Calculated properties

unsupported 6-cation-layer HfO2 (100) slab cleaved from the monoclinic P21/c phase, each surface carrying 4 added H2O per 27 Å²
functional: HSE06 on r2SCAN+rVV10 geometries
remark: not checked against measurements; some molecules are loosely bound and turn easily; sensitive to the arrangement of H; the k-mesh can miss a band edge
EA (bulk band edge, mean of both faces): 2.88 eV

vacuum-separated Hf0.5Zr0.5O2 (100) slab containing 6 cation planes and constructed from the nonpolar orthorhombic structure (space group Pbcn), indexed with a = 4.9 Å, b = 5.7 Å, c = 5.2 Å, alternating Hf/Zr layers, coverage of 2 H2O per 30 Å² surface cell on each side
functional: one-shot HSE06 on r2SCAN+rVV10 orbitals and geometries
remark: not checked against measurements; sensitive to the arrangement of H; the k-mesh can miss a band edge
EA (bulk band edge, mean of both faces): 1.86 eV

free-standing ZrO2 slab (parent phase: tetragonal P42/nmc, orientation: (001), cation layers: 3), indices in the a, b, c = 3.6, 3.6, 5.2 Å setting, adsorbate-free
functional: one-shot HSE06 on r2SCAN+rVV10 orbitals and geometries
remark: not checked against measurements; the k-mesh can miss a band edge
EA (bulk band edge, mean of both faces): 2.81 eV